| compound | space group | theory | ΔH_f [eV/atom] |
|---|---|---|---|
| B₂MgN₄Si | I-42m, #121 | MACE-MPA-0 (machine-learned potential) | -0.81 |